First-principles data

Within r2SCAN, a (001) slab of zirconium titanate (space group C2/m) (t_film = 7.2 Å) is found to have an E_vac − E_VBM of 6.44 eV.
Within HSE06, a slab model of the (100) surface of barium copper sulfur fluoride (ca. 8 Å thick) is found to have an E_vac − E_VBM of 4.27 eV.
Within r2SCAN, the (11-20) surface of CdSnO3 (space group R3c) (11.1 Å film) is found to have an E_vac − E_VBM of 6.75 eV.
A (101) slab of AuAlS2 (space group P42/m) (t_film = 12.5 Å) was studied in WC, where its E_vac − E_VBM equals 6.02 eV.